Relaxed structures from a DFT study of these cases:
- C on Si's site with added F near the interface of SiO2 on the polar faces of 4H-SiC
- C on Si's site near the interface of SiO2 on the polar faces of 4H-SiC

They can include metastable forms and reference structures, such as a clean host or a free molecule. Learned potentials proposed many of the starting structures, and made any amorphous part.

A periodic cell (C92FH8O63Si119, charge +2, net moment 1 μB), relaxed in r2SCAN:
283
Lattice="11.0972 0 0 -0.4268 11.089 0 -0.8096 0.6209 25.9901" pbc="T T T"
C 4.053 4.631 0.494
C 4.932 1.629 0.635
C 3.17 7.622 0.616
C 7.962 1.038 0.72
C 1.881 2.381 0.749
C 0.958 5.286 0.702
C 6.162 6.855 0.691
C 8.278 9.024 0.691
C 2.317 10.56 0.746
C 10.849 0.107 0.753
C 10.007 3.042 0.774
C 7.025 3.882 0.769
C 9.191 6.05 0.783
C 0.185 8.286 0.792
C 5.304 9.81 0.77
Si 3.622 2.896 1.222
Si 2.753 5.86 1.167
Si 6.586 2.169 1.343
Si 5.73 5.127 1.288
Si 7.846 7.333 1.349
Si 4.876 8.084 1.325
Si 1.898 8.822 1.334
Si 7.027 10.32 1.262
Si 4.031 11.042 1.35
Si 1.455 0.659 1.369
Si 0.591 3.568 1.383
Si 8.729 4.304 1.385
Si -0.227 6.602 1.441
Si 9.977 9.503 1.372
Si 9.629 1.359 1.491
C 2.74 5.836 3.122
C 6.595 2.142 3.23
C 3.614 2.891 3.154
C 5.724 5.102 3.189
C 7.877 7.309 3.227
C 4.876 8.063 3.209
C 1.9 8.799 3.223
C 7.034 10.305 3.186
C 4.035 11.029 3.23
C 1.463 0.665 3.251
C 9.597 1.385 3.328
C 0.609 3.605 3.259
C 8.73 4.351 3.259
C -0.23 6.564 3.283
C 9.996 9.516 3.253
Si 3.181 1.171 3.846
Si 5.303 3.376 3.836
Si 2.332 4.116 3.819
Si 4.443 6.332 3.82
Si 6.587 8.567 3.834
Si 6.167 0.424 3.861
Si 0.204 1.891 3.922
Si 8.293 2.629 3.897
Si 10.435 4.838 3.899
Si 7.431 5.586 3.856
Si 1.489 7.071 3.854
Si 9.575 7.805 3.892
Si 3.601 9.304 3.856
Si 0.614 10.025 3.873
Si 8.722 10.751 3.901
C 3.181 1.16 5.747
C 5.307 3.363 5.734
C 2.328 4.111 5.734
C 4.445 6.327 5.724
C 6.589 8.556 5.733
C 3.599 9.297 5.745
C 6.17 0.412 5.757
C 0.194 1.893 5.799
C 8.292 2.634 5.786
C 10.43 4.845 5.783
C 7.435 5.588 5.751
C 1.473 7.064 5.752
C 9.577 7.804 5.772
C 0.614 10.025 5.763
C 8.722 10.758 5.785
Si 1.481 0.66 6.395
Si 9.576 1.401 6.408
Si 6.583 2.134 6.394
Si 3.606 2.876 6.376
Si 0.624 3.619 6.399
Si 8.718 4.362 6.401
Si 5.723 5.085 6.358
Si 2.748 5.829 6.373
Si -0.24 6.572 6.397
Si 7.864 7.317 6.372
Si 4.875 8.059 6.353
Si 1.897 8.793 6.379
Si 10.008 9.53 6.398
Si 7.015 10.271 6.395
Si 4.035 11.016 6.384
C 5.719 5.072 8.241
C 4.871 8.057 8.236
C 1.483 0.663 8.28
C 9.575 1.408 8.295
C 6.585 2.126 8.292
C 3.606 2.867 8.272
C 0.616 3.622 8.292
C 8.715 4.368 8.295
C 2.735 5.827 8.263
C -0.257 6.578 8.292
C 7.854 7.323 8.255
C 1.893 8.793 8.264
C 10.009 9.536 8.281
C 7.019 10.27 8.285
C 4.04 11.01 8.282
Si 6.135 6.803 8.832
Si 7.873 0.901 8.933
Si 4.881 1.639 8.942
Si 1.906 2.392 8.914
Si 10.001 3.137 8.921
Si 7.008 3.851 8.9
Si 4.009 4.59 8.894
Si 1.026 5.35 8.919
Si 9.115 6.105 8.924
Si 3.169 7.554 8.879
Si 0.192 8.301 8.907
Si 8.299 9.041 8.903
Si 5.317 9.769 8.915
Si 2.338 10.514 8.906
Si -0.655 11.268 8.899
C 6.091 6.774 10.674
C 7.892 0.896 10.849
C 1.911 2.403 10.811
C 9.998 3.152 10.836
C 7.007 3.838 10.798
C 3.988 4.584 10.792
C 0.999 5.361 10.826
C 3.159 7.548 10.764
C 0.198 8.302 10.8
C 8.32 9.046 10.801
C 5.342 9.748 10.824
C 2.355 10.513 10.794
C -0.637 11.282 10.78
C 4.891 1.63 10.88
C 9.061 6.134 10.862
Si 1.511 0.671 11.399
Si 9.615 1.406 11.431
Si 0.627 3.625 11.438
Si 8.689 4.382 11.419
Si 5.699 5.064 11.35
Si 2.724 5.841 11.424
Si -0.299 6.603 11.44
Si 7.67 7.394 11.396
Si 4.867 8 11.373
Si 1.922 8.789 11.405
Si 10.052 9.559 11.397
Si 6.616 2.118 11.473
Si 3.603 2.881 11.5
Si 7.063 10.243 11.478
Si 4.062 10.961 11.48
C 5.671 5.005 13.207
C 6.8 7.621 13.235
C 5.094 7.849 13.227
C 10.197 9.658 13.25
C 1.581 0.701 13.251
C 9.691 1.461 13.349
C 0.632 3.636 13.342
C 8.582 4.593 13.327
C 2.711 5.854 13.323
C 2.014 8.784 13.277
C 6.67 2.077 13.421
C -0.341 6.638 13.361
C 7.249 10.167 13.386
C 4.128 10.916 13.4
C 3.628 2.893 13.472
Si 7.174 5.831 13.8
Si 8.388 2.651 13.884
Si 10.415 4.858 13.863
Si 4.452 6.233 13.87
Si 1.439 7.125 13.919
Si 0.788 10.074 13.875
Si 8.902 10.833 13.931
Si 3.262 1.116 13.973
Si 0.32 1.892 13.978
Si 5.383 3.354 13.979
Si 2.282 4.187 14.038
Si 9.624 8.075 13.961
C 7.524 8.68 13.976
Si 3.763 9.123 14.004
Si 5.852 11.362 14.018
C 9.118 4.014 14.859
F 7.359 5.966 15.385
H 1.308 7.18 15.367
O 7.261 8.696 15.393
O 4.67 6.089 15.497
O 0.801 10.222 15.517
O 3.049 1.03 15.601
O 0.516 1.674 15.627
O 5.637 3.636 15.581
O 1.949 4.492 15.634
O 9.757 8.09 15.585
O 3.466 8.83 15.602
O 8.942 10.651 15.575
O 5.665 11.44 15.613
H 8.588 4.489 15.673
Si 1.616 0.558 16.224
Si 8.654 9.151 16.175
Si 5.186 4.906 16.505
H 10.471 1.799 17.128
Si 2.408 5.097 17.091
O 2.482 6.715 17.113
Si 3.151 8.202 17.095
Si 6.259 0.709 17.171
O 7.497 1.742 17.27
O 3.872 4.462 17.337
O 4.928 1.44 17.747
O 6.213 5.322 17.667
O 8.748 9.049 17.75
O 4.599 8.136 17.792
O 1.264 11.513 17.821
O 6.117 10.374 17.898
O 10.054 1.544 17.961
O 2.161 9.122 17.993
Si 8.63 2.171 18.349
O 1.515 4.54 18.317
O 8.723 3.801 18.397
O 8.984 6.499 18.635
Si 5.61 9.033 18.665
Si 8.423 7.992 18.94
Si 1.523 10.306 18.91
Si 4.591 2.2 19.148
O 6.816 8.042 19.071
O 3.029 2.584 19.291
Si 5.889 5.037 19.266
O 5.523 3.471 19.405
Si 8.728 5.081 19.402
O 0.105 9.98 19.607
Si 1.906 3.676 19.653
O 8.165 1.508 19.753
H 4.834 5.902 19.788
O 4.869 9.515 19.999
O 7.269 5.232 20.089
O 2.534 10.645 20.148
O 0.56 2.959 20.202
O 5.007 1.136 20.284
O 9.1 8.556 20.279
O 9.831 4.838 20.553
Si 4.08 10.743 20.666
Si -0.971 9.695 20.784
O 2.438 4.651 20.867
Si 8.681 1.174 21.244
O 9.269 10.993 21.24
Si -0.505 3.592 21.26
O 9.534 2.475 21.725
O 1.062 6.716 21.738
O -0.205 9.058 22.068
O 7.37 0.916 22.19
Si 1.647 5.256 22.152
O 4.526 10.658 22.224
O 0.392 4.243 22.472
Si 0.205 7.659 22.734
Si 5.636 11.52 23.046
O 9.97 6.813 23.185
O 2.52 5.508 23.501
O 5.236 1.568 23.821
O 1.141 7.919 24.042
O 8.826 4.466 24.096
O 4.118 3.701 24.22
O 9.759 2.03 24.312
O 5.081 5.986 24.307
O 3.942 8.184 24.264
O 6.693 8.233 24.282
O 2.396 10.118 24.331
O 8.719 10.365 24.327
O 6.168 10.651 24.295
O 0.003 11.24 24.325
O 2.626 1.587 24.358
Si 9.589 5.881 24.433
Si 3.675 5.175 24.584
Si 4.085 2.2 24.729
Si 2.444 8.561 24.747
Si 5.324 7.509 24.805
Si 7.32 9.669 24.818
Si 1.504 11.322 24.887
Si 9.635 11.622 24.87
Si 8.793 3.119 25.031
O 7.439 2.137 25.323
O -0.107 5.702 25.288
O 8.567 6.769 25.356
H 0.985 3.016 25.643
H 6.248 4.487 25.664
H -0.647 8.854 25.687
H 4.466 10.44 25.667

A periodic cell (C92FH8O63Si119, charge +3), relaxed in r2SCAN:
283
Lattice="11.0972 0 0 -0.4268 11.089 0 -0.8096 0.6209 25.9901" pbc="T T T"
C 4.056 4.634 0.493
C 4.933 1.636 0.64
C 3.172 7.625 0.603
C 10.856 0.111 0.748
C 7.97 1.042 0.712
C 1.888 2.386 0.749
C 0.962 5.288 0.693
C 6.167 6.859 0.684
C 8.283 9.028 0.685
C 2.322 10.565 0.744
C 10.013 3.045 0.77
C 7.031 3.885 0.764
C 9.201 6.052 0.776
C 0.193 8.29 0.788
C 5.307 9.816 0.768
Si 3.626 2.906 1.227
Si 2.76 5.868 1.164
Si 6.587 2.176 1.34
Si 5.733 5.134 1.282
Si 7.847 7.341 1.345
Si 4.877 8.089 1.317
Si 1.906 8.828 1.329
Si 7.03 10.325 1.258
Si 4.033 11.048 1.35
Si 1.46 0.664 1.367
Si 0.595 3.572 1.381
Si 8.734 4.308 1.382
Si -0.221 6.611 1.44
Si 9.982 9.508 1.367
Si 9.636 1.364 1.49
C 2.754 5.841 3.121
C 1.476 0.67 3.25
C 6.607 2.148 3.227
C 3.627 2.899 3.158
C 5.736 5.108 3.187
C 7.89 7.312 3.223
C 4.887 8.067 3.205
C 1.915 8.803 3.22
C 10.01 9.52 3.25
C 7.046 10.31 3.183
C 4.046 11.034 3.231
C 9.61 1.389 3.326
C 0.623 3.61 3.258
C 8.743 4.355 3.256
C -0.214 6.568 3.281
Si 3.191 1.18 3.849
Si 5.315 3.388 3.841
Si 2.344 4.126 3.823
Si 4.456 6.34 3.823
Si 6.597 8.573 3.833
Si 6.176 0.433 3.861
Si 0.216 1.897 3.922
Si 8.305 2.634 3.896
Si 10.447 4.843 3.898
Si 7.442 5.592 3.858
Si 1.506 7.078 3.856
Si 9.586 7.811 3.891
Si 3.614 9.31 3.859
Si 0.629 10.03 3.872
Si 8.734 10.757 3.898
C 3.198 1.171 5.747
C 5.327 3.378 5.742
C 2.348 4.122 5.739
C 4.468 6.335 5.728
C 6.609 8.56 5.732
C 6.185 0.423 5.754
C 0.212 1.898 5.797
C 8.31 2.635 5.781
C 10.45 4.848 5.78
C 7.456 5.592 5.752
C 1.499 7.07 5.752
C 9.598 7.805 5.769
C 3.622 9.302 5.75
C 0.639 10.028 5.763
C 8.741 10.76 5.779
Si 1.5 0.664 6.397
Si 9.597 1.401 6.406
Si 6.603 2.143 6.398
Si 3.627 2.887 6.385
Si 0.646 3.623 6.403
Si 8.74 4.36 6.4
Si 5.749 5.099 6.377
Si 2.775 5.838 6.386
Si -0.211 6.573 6.394
Si 7.886 7.318 6.377
Si 4.9 8.061 6.365
Si 1.923 8.795 6.39
Si 10.033 9.531 6.394
Si 7.033 10.278 6.391
Si 4.052 11.026 6.386
C 1.5 0.669 8.279
C 9.594 1.407 8.29
C 6.602 2.142 8.293
C 3.63 2.885 8.279
C 0.644 3.626 8.292
C 8.743 4.362 8.287
C 5.751 5.099 8.269
C 2.772 5.844 8.279
C -0.215 6.577 8.28
C 7.887 7.324 8.258
C 4.902 8.066 8.251
C 1.924 8.796 8.277
C 10.036 9.537 8.269
C 7.03 10.283 8.272
C 4.052 11.027 8.278
Si 7.888 0.911 8.929
Si 4.901 1.653 8.949
Si 1.933 2.394 8.921
Si 10.032 3.129 8.922
Si 7.035 3.864 8.914
Si 4.045 4.604 8.92
Si 1.071 5.349 8.926
Si 9.168 6.091 8.904
Si 6.175 6.833 8.885
Si 3.212 7.567 8.921
Si 0.219 8.298 8.909
Si 8.321 9.054 8.884
Si 5.325 9.784 8.909
Si 2.353 10.521 8.913
Si -0.636 11.264 8.9
C 7.893 0.909 10.839
C 1.942 2.398 10.813
C 10.034 3.126 10.832
C 7.039 3.86 10.812
C 4.042 4.609 10.816
C 1.071 5.349 10.828
C 9.155 6.095 10.805
C 6.172 6.838 10.761
C 3.225 7.575 10.826
C 0.22 8.29 10.798
C 8.327 9.067 10.754
C 5.324 9.789 10.798
C 2.353 10.522 10.795
C -0.63 11.267 10.778
C 4.903 1.653 10.879
Si 1.504 0.67 11.406
Si 9.615 1.383 11.436
Si 0.663 3.613 11.44
Si 8.743 4.363 11.407
Si 5.751 5.114 11.391
Si -0.23 6.569 11.426
Si 7.86 7.368 11.366
Si 1.93 8.804 11.43
Si 10.042 9.542 11.387
Si 7.025 10.256 11.427
Si 6.622 2.141 11.484
Si 3.625 2.905 11.512
Si 2.783 5.861 11.464
Si 4.937 8.08 11.473
Si 4.041 10.996 11.485
C 5.749 5.118 13.244
C 7.762 7.504 13.23
C 1.512 0.671 13.255
C 0.665 3.592 13.335
C 8.651 4.481 13.315
C -0.272 6.552 13.34
C 1.941 8.806 13.296
C 10.062 9.536 13.252
C 6.996 10.124 13.313
C 9.626 1.356 13.354
C 6.643 2.118 13.432
C 2.798 5.906 13.361
C 5.109 8.128 13.416
C 4.035 10.98 13.399
C 3.632 2.927 13.477
Si 7.365 5.779 13.8
Si 9.55 7.838 13.836
C 6.681 8.6 13.827
Si 8.387 2.614 13.893
Si 10.466 4.789 13.86
Si 1.454 7.118 13.93
Si 0.663 10.043 13.894
Si 8.73 10.69 13.898
Si 6.172 0.335 14.003
Si 3.191 1.15 13.977
Si 0.261 1.849 13.982
Si 5.387 3.429 14.001
Si 2.312 4.212 14.05
Si 4.56 6.371 13.95
Si 3.637 9.224 14.065
C 9.196 3.934 14.891
O 6.834 8.597 15.256
F 7.367 5.868 15.401
H 1.272 7.193 15.371
O 9.411 7.915 15.45
O 0.681 10.218 15.531
O 8.666 10.476 15.523
O 2.966 1.031 15.596
O 0.44 1.663 15.63
O 5.601 3.681 15.607
O 1.935 4.508 15.634
O 4.701 6.166 15.565
O 5.612 11.435 15.605
H 8.656 4.446 15.68
O 3.345 8.914 15.657
Si 8.287 8.959 16.014
Si 1.538 0.551 16.231
Si 5.178 4.951 16.55
H 10.42 1.823 17.145
Si 2.371 5.12 17.102
O 2.402 6.738 17.11
Si 3.068 8.226 17.131
Si 6.191 0.683 17.175
O 7.434 1.709 17.284
O 3.844 4.515 17.355
O 8.413 8.863 17.584
O 4.86 1.426 17.733
O 6.193 5.345 17.729
O 1.645 0.439 17.822
O 4.522 8.117 17.805
O 6.012 10.347 17.915
O 9.993 1.525 17.957
O 2.097 9.134 18.055
O 1.475 4.546 18.316
Si 8.568 2.143 18.359
O 8.657 3.771 18.429
O 8.867 6.46 18.658
Si 5.507 9.015 18.708
Si 8.269 7.944 18.909
Si 1.458 10.341 18.935
Si 4.537 2.188 19.136
O 6.679 8.014 19.19
O 2.977 2.577 19.27
Si 5.839 5.02 19.317
O 5.474 3.452 19.39
Si 8.657 5.047 19.438
Si 1.863 3.671 19.645
O 0.025 10.029 19.588
O 8.114 1.471 19.761
H 4.778 5.87 19.847
O 4.73 9.505 20.017
O 0.517 2.958 20.197
O 7.212 5.179 20.16
O 9.025 8.608 20.155
O 2.439 10.695 20.193
O 4.954 1.132 20.279
O 9.789 4.834 20.568
Si 10.05 9.697 20.746
Si 3.994 10.76 20.687
O 2.411 4.63 20.868
Si 8.638 1.166 21.252
Si -0.542 3.586 21.262
O 9.211 10.978 21.274
O 9.495 2.468 21.725
O 1.052 6.704 21.729
O -0.275 9.022 22.01
Si 1.624 5.242 22.148
O 7.329 0.924 22.204
O 4.47 10.679 22.24
O 0.363 4.237 22.475
Si 0.187 7.658 22.703
Si 5.604 11.515 23.049
O 9.963 6.807 23.178
O 2.498 5.5 23.503
O 5.233 1.56 23.86
O 1.13 7.952 24.007
O 8.822 4.467 24.1
O 4.12 3.705 24.221
O 9.77 2.032 24.311
O 5.075 5.987 24.302
O 3.942 8.186 24.255
O 6.704 8.221 24.283
O 2.412 10.131 24.334
O 8.713 10.37 24.325
O 6.149 10.629 24.288
O 0.005 11.226 24.323
O 2.612 1.603 24.366
Si 9.59 5.88 24.423
Si 3.666 5.178 24.571
Si 4.074 2.208 24.733
Si 2.44 8.567 24.723
Si 5.324 7.51 24.791
Si 7.316 9.668 24.806
Si 1.505 11.326 24.881
Si 9.638 11.62 24.86
Si 8.801 3.118 25.024
O 7.449 2.128 25.324
O -0.103 5.717 25.286
O 8.579 6.772 25.359
H 0.996 3.023 25.643
H 6.253 4.491 25.658
H -0.637 8.857 25.682
H 4.47 10.448 25.665

A periodic cell (C92FH8O63Si119, charge +4, net moment 1 μB), relaxed in r2SCAN:
283
Lattice="11.0972 0 0 -0.4268 11.089 0 -0.8096 0.6209 25.9901" pbc="T T T"
C 4.05 4.629 0.489
C 4.929 1.627 0.631
C 3.174 7.625 0.614
C 10.849 0.108 0.744
C 7.962 1.04 0.704
C 1.879 2.383 0.742
C 0.949 5.276 0.681
C 6.167 6.854 0.688
C 8.282 9.025 0.688
C 2.316 10.562 0.737
C 10.002 3.039 0.762
C 7.02 3.88 0.764
C 9.202 6.04 0.763
C 0.19 8.288 0.784
C 5.302 9.811 0.764
Si 3.618 2.9 1.22
Si 2.756 5.87 1.164
Si 6.573 2.172 1.341
Si 5.724 5.131 1.287
Si 4.874 8.088 1.324
Si 1.902 8.83 1.331
Si 7.02 10.324 1.256
Si 4.024 11.045 1.346
Si 1.451 0.661 1.364
Si 0.581 3.563 1.381
Si 8.723 4.3 1.382
Si -0.228 6.62 1.445
Si 7.838 7.347 1.352
Si 9.975 9.51 1.369
Si 9.626 1.361 1.487
C 2.738 5.837 3.118
C 1.462 0.668 3.246
C 6.593 2.143 3.226
C 3.613 2.894 3.152
C 5.722 5.104 3.188
C 7.88 7.308 3.225
C 4.877 8.064 3.208
C 1.901 8.802 3.22
C 9.998 9.517 3.25
C 7.033 10.307 3.18
C 4.032 11.03 3.228
C 9.596 1.386 3.323
C 0.608 3.606 3.254
C 8.729 4.352 3.254
C -0.228 6.564 3.279
Si 3.176 1.177 3.845
Si 5.298 3.383 3.839
Si 2.329 4.121 3.82
Si 4.441 6.336 3.823
Si 6.583 8.571 3.834
Si 6.161 0.429 3.859
Si 0.201 1.893 3.92
Si 8.29 2.63 3.894
Si 10.432 4.838 3.897
Si 7.427 5.587 3.858
Si 1.493 7.077 3.856
Si 9.573 7.811 3.894
Si 3.6 9.308 3.858
Si 0.616 10.03 3.873
Si 8.72 10.754 3.897
C 3.175 1.169 5.744
C 5.305 3.373 5.739
C 2.326 4.118 5.735
C 4.445 6.332 5.727
C 6.588 8.557 5.731
C 3.599 9.3 5.748
C 6.164 0.419 5.752
C 0.191 1.896 5.796
C 8.289 2.633 5.779
C 10.429 4.846 5.779
C 7.435 5.589 5.752
C 1.477 7.069 5.75
C 9.578 7.803 5.771
C 0.617 10.028 5.762
C 8.721 10.759 5.779
Si 1.477 0.664 6.395
Si 9.575 1.4 6.404
Si 6.58 2.139 6.392
Si 3.602 2.884 6.38
Si 0.623 3.621 6.401
Si 8.719 4.357 6.396
Si 5.725 5.095 6.37
Si 2.749 5.835 6.381
Si -0.233 6.571 6.392
Si 7.865 7.315 6.371
Si 4.876 8.059 6.357
Si 1.899 8.794 6.385
Si 10.012 9.531 6.391
Si 7.011 10.277 6.383
Si 4.028 11.025 6.379
C 4.873 8.062 8.247
C 1.472 0.668 8.28
C 9.568 1.405 8.291
C 6.576 2.138 8.289
C 3.601 2.882 8.275
C 0.615 3.624 8.295
C 8.718 4.359 8.287
C 5.722 5.094 8.263
C 2.741 5.84 8.277
C -0.242 6.575 8.283
C 7.862 7.321 8.257
C 1.894 8.794 8.275
C 10.01 9.536 8.271
C 7.005 10.28 8.269
C 4.022 11.025 8.272
Si 7.861 0.91 8.916
Si 4.87 1.653 8.937
Si 1.902 2.393 8.919
Si 10.003 3.126 8.921
Si 7.007 3.861 8.901
Si 4.012 4.602 8.909
Si 1.038 5.347 8.926
Si 9.141 6.088 8.895
Si 6.147 6.826 8.861
Si 3.176 7.564 8.9
Si 0.189 8.297 8.907
Si 8.297 9.053 8.869
Si 5.294 9.788 8.886
Si 2.322 10.521 8.906
Si -0.664 11.264 8.9
C 6.14 6.831 10.746
C 7.862 0.905 10.84
C 1.905 2.398 10.817
C 9.999 3.121 10.839
C 7.006 3.856 10.8
C 4.003 4.607 10.809
C 1.03 5.349 10.837
C 9.121 6.091 10.811
C 3.178 7.571 10.814
C 0.185 8.29 10.804
C 8.298 9.064 10.754
C 5.291 9.79 10.786
C 2.318 10.521 10.792
C -0.663 11.264 10.785
C 4.869 1.653 10.87
Si 7.83 7.359 11.316
Si 1.471 0.67 11.407
Si 9.585 1.377 11.443
Si 0.626 3.611 11.448
Si 8.706 4.354 11.404
Si 5.714 5.1 11.366
Si -0.266 6.572 11.437
Si 4.89 8.071 11.384
Si 1.894 8.805 11.425
Si 10.015 9.542 11.39
Si 6.997 10.255 11.378
Si 6.586 2.14 11.466
Si 3.59 2.902 11.505
Si 2.744 5.855 11.457
Si 4.003 11 11.466
C 5.704 5.106 13.218
C 7.658 7.55 13.234
C 1.474 0.672 13.259
C 0.62 3.594 13.35
C 8.603 4.496 13.311
C 1.91 8.806 13.297
C 10.027 9.537 13.266
C 6.931 10.057 13.335
C 9.576 1.338 13.37
C 6.608 2.109 13.406
C 2.757 5.912 13.359
C -0.337 6.568 13.362
C 5.098 8.137 13.368
C 6.559 8.585 13.448
C 3.992 10.986 13.384
C 3.595 2.927 13.478
Si 7.303 5.777 13.775
Si 8.342 2.606 13.896
Si 10.417 4.794 13.872
Si 4.525 6.352 13.922
Si 1.411 7.124 13.943
Si 9.489 7.871 13.865
Si 0.638 10.047 13.901
Si 8.702 10.663 13.93
Si 6.113 0.34 13.978
Si 3.15 1.154 13.978
Si 0.224 1.843 13.998
Si 5.354 3.418 13.986
Si 3.605 9.241 14.041
Si 2.276 4.212 14.055
C 9.13 3.94 14.885
F 7.353 5.94 15.366
H 1.25 7.201 15.389
O 4.712 6.18 15.532
O 9.364 7.931 15.485
O 0.66 10.208 15.539
O 6.034 0.399 15.575
O 2.953 1.014 15.6
O 0.43 1.653 15.642
O 5.622 3.692 15.579
O 1.926 4.511 15.64
O 3.397 8.891 15.631
O 8.687 10.514 15.566
H 8.586 4.442 15.677
O 6.951 8.576 16.092
Si 1.527 0.538 16.249
Si 8.522 9.063 16.309
Si 5.199 4.965 16.524
Si 6.268 0.707 17.142
Si 2.399 5.119 17.101
O 2.47 6.735 17.098
Si 3.128 8.223 17.129
O 7.487 1.756 17.249
H 10.467 1.847 17.172
O 3.873 4.507 17.324
O 6.23 5.364 17.681
O 4.937 1.352 17.801
O 4.581 8.156 17.815
O 9.014 9.019 17.819
O 6.218 10.328 17.753
O 1.223 11.502 17.838
O 10.027 1.52 17.966
O 2.119 9.117 18.015
O 1.512 4.553 18.322
Si 8.61 2.161 18.358
O 8.718 3.787 18.414
Si 5.677 9.034 18.606
O 9.024 6.476 18.661
Si 1.514 10.309 18.94
Si 8.514 7.982 18.981
O 6.899 8.077 19.029
Si 4.599 2.198 19.162
O 3.039 2.599 19.253
O 5.55 3.466 19.343
Si 5.906 5.039 19.275
Si 8.74 5.066 19.422
Si 1.911 3.675 19.648
O 0.117 9.996 19.671
O 8.136 1.476 19.75
H 4.842 5.885 19.811
O 4.986 9.636 19.916
O 7.28 5.229 20.107
O 2.575 10.634 20.136
O 0.574 2.944 20.199
O 4.981 1.199 20.364
O 9.139 8.511 20.358
O 9.842 4.82 20.57
Si 4.116 10.764 20.653
Si -0.961 9.691 20.834
O 2.443 4.643 20.867
Si 8.67 1.159 21.243
Si -0.494 3.569 21.26
O 9.248 10.974 21.264
O 9.535 2.455 21.713
O 1.066 6.709 21.745
Si 1.647 5.244 22.147
O -0.18 9.078 22.124
O 7.368 0.916 22.205
O 4.552 10.609 22.211
O 0.398 4.225 22.478
Si 0.218 7.656 22.74
Si 5.634 11.497 23.037
O 9.971 6.814 23.178
O 2.518 5.491 23.503
O 5.219 1.532 23.819
O 8.811 4.465 24.09
O 1.15 7.894 24.06
O 4.149 3.698 24.226
O 9.741 2.022 24.304
O 5.086 5.985 24.307
O 3.953 8.192 24.265
O 6.712 8.217 24.288
O 2.396 10.119 24.324
O 8.726 10.351 24.327
O 6.167 10.639 24.301
O 0.001 11.244 24.317
O 2.614 1.599 24.359
Si 9.58 5.875 24.405
Si 3.682 5.169 24.57
Si 4.083 2.193 24.715
Si 2.45 8.561 24.737
Si 5.33 7.508 24.794
Si 7.325 9.663 24.808
Si 1.502 11.324 24.87
Si 9.633 11.616 24.855
Si 8.782 3.115 25.015
O 7.421 2.135 25.322
O -0.124 5.72 25.29
O 8.578 6.767 25.36
H 0.985 3.019 25.636
H 6.241 4.484 25.659
H -0.642 8.855 25.679
H 4.465 10.44 25.661
